Calculated properties

trigonal IrPd₈Au₃Sb₁₂(21̄1̄2) surface (P3̄1m) | r²SCAN | work function Φ: 4.66 eV
orthorhombic LaIrO₃(1 1 2) surface (Pnma) | r²SCAN | γ_surf: 1.55 J m⁻²
rhombohedral Li₃Sr₂Bi (R3̄m) | r2SCAN+rVV10 | rigidity modulus: 11 GPa | Young modulus: 29 GPa
NaBa31Ti7PN32 (P1) | r2SCANh | theoretical density: 5.63 g/cm^3 | ΔE vs. competing phases: 55 meV atom⁻¹
monoclinic Ti₇Ge₁₆OsO₄₈ (P2) | HSE | E_f: -2.06 eV per atom
orthorhombic K₂MgBeP₂ (Ibam) | r²SCAN | bulk modulus: 33 GPa
LaPtGa6 (P4/mmm) | r²SCAN | rigidity modulus: 34 GPa | Young modulus: 92 GPa
triclinic Na₃La(O₂)₃ (P1) | G0W0 with spin-orbit coupling | computed VBM–CBM gap: 6.44 eV
orthorhombic Ti₃Ta₁₃Hg₄(0 0 1) surface (Pmm2) | GGA-PBEsol | γ_surf: 0.92 J m⁻²
orthorhombic Zr₆Ge₅ (Ibam) | r²SCAN | rigidity modulus: 78 GPa | Young modulus: 195 GPa
Mn3(AsO4)2 (P21/c) | r2SCAN+U | computed smallest direct gap: 2.46 eV | computed band-gap energy (incl. SOC): 2.08 eV
Tl4V2O7 (P-3m1), (0001) surface | r²SCAN | ionization potential: 5.20 eV
BaW24Al4Ge2B24 (P-42m) | r²SCAN | bulk modulus: 193 GPa
cubic Zn₃As₂Se₆(4 1 1) surface (I4̄3m) | r2SCAN+rVV10 (remark: may be polar) | γ_surf: 0.63 J m⁻²
orthorhombic Th₂HfO₆ (Immm) | r2SCAN+rVV10 | atomic volume: 13.2 A^3/atom
Ir31Cu (Pm-3m), no spin | r²SCAN | theoretical density: 22.13 g/cm^3 | E_coh per atom: 6.99 eV per atom | DOS at the Fermi level: 0.748 per eV per atom
orthorhombic GdSnTaO₆ (Pna2₁) | r²SCAN (remark: the magnetic order is undecided) | largest site-resolved magnetic moment: 6.88 μ_B | μ0M: 0.00 T | energy change from FM to the most stable non-FM ordering: -0.5 meV per magnetic atom
trigonal Hf₂MoC₃ (P3̄m1), spin polarisation off | r²SCAN | theoretical density: 11.60 g/cm^3 | E_coh per atom: 7.58 eV per atom | DOS at the Fermi level: 0.212 per eV per atom
Co5Ga4As2 (R-3m) | r²SCAN | rigidity modulus: 22 GPa | Young modulus: 58 GPa
tetragonal SrAcAlTiO₆(1 0 2) surface (P4/nmm) | r²SCAN | γ_surf: 1.39 J m⁻²
cubic LiCoAl₂ (Fm3̄m) | r²SCAN | magnetization M: 0.00 μB per atom
triclinic AuGaF₈ (P1̄) | r2SCAN+rVV10 | bulk modulus: 26 GPa
Rb2BaTa2O7 (I4/mmm) | r²SCAN | bulk modulus: 97 GPa
KTh2Ga2Ge2N2 (P-3m1), (0001) surface | r2SCAN+rVV10 | work function Φ: 2.66 eV